r2SCAN meta-GGA run on V2CrPtN in P4/mmm finished: product of resistivity and electron mean free path along the least favourable axis = 11.5 ×10⁻¹⁶ Ω m², degree of spin polarization of the current = 10 %
r2SCAN meta-GGA run on Er(ClO4)3 in P6_3/m, No. 176 finished: stiffness coefficient c11 = 43.8 GPa, stiffness coefficient c12 = 16.6 GPa, stiffness coefficient c13 = 39.6 GPa, stiffness coefficient c33 = 107 GPa, stiffness coefficient c44 = 34.5 GPa